First-principles data

[RPBE on rescaled PBEsol geometries] Ni (Fm-3m), solute Cd on the (100) surface, unreconstructed, with the step along [011], on the vicinal (9 -1 1) surface with terraces 11.0 Å wide, one Cd per 7.3 Å of step, with Cd attached to the step as an adatom: magnetic moment on the Cd atom = 0.0 μ_B